Computed values

crystal & space group & method & shear elastic modulus [GPa] & Young's modulus of elasticity [GPa] \\
\hline
Y$_{3}$MgAl$_{2}$ & P$\bar{3}$m1 & r2SCAN+rVV10 & 39 & 97 \\